First-principles data

Compound & Symmetry & Case & Method & Remark & Result \\
\hline
orthorhombic TaNb2W2Mo & Amm2 & - & DFT-PBEsol & - & formation energy from the elements -0.09 eV/atom \\
orthorhombic LaYMn2Co2P4 & C222 & - & DFT-PBEsol & without LO-TO splitting & highest phonon wavenumber at q = 0 (without LO–TO splitting) 432 cm⁻¹ \\
orthorhombic gallium monoselenide & Pnnm & - & DFT-r2SCAN & doubtful: two programs disagree under PBEsol & lattice parameter along the a axis 5.896 Å; length of lattice vector b 9.300 Å \\
rhombohedral BaPdAgGa & R3m & - & MS1 & - & atomic volume 25.1 Å^3/atom \\
monoclinic Sr2LuWO6 & C2/m & +2.25% shear strain between [100] and [010] & AM05 & - & near-Fermi-level density of states (DOS, window half-width ≈ 0.2 eV) 0.333 states/eV per atom \\
tetragonal lithium zinc orthophosphate & I-4 & +0.5% uniaxial strain along [100] & DFT-HSE06 & - & calculated minimum direct band gap 7.154 eV \\
Zn2Al2O5 & Ima2 & - & DFT-HSE06 & - & calculated minimum direct band gap 3.952 eV \\
rhombohedral NiAu2In4 & R-3m & on the lattice of PdAu2In4 & DFT-PBEsol & - & near-Fermi-level density of states (DOS, window half-width ≈ 0.2 eV) 0.426 states/eV per atom \\
TaRuCoMg & F-43m & - & DFT-PBEsol & - & bulk modulus B_0 203 GPa \\
monoclinic ZnN6 & C2 & - & HISS+SOC & - & atomic volume 14.7 Å^3/atom \\
triclinic CuAgGeS2Te & P1 & - & DFT-PBEsol & - & atomic volume 22.2 Å^3/atom \\
H4MgCdO4 & P1 & - & DFT-PBEsol & - & formation energy from the elements -1.44 eV/atom \\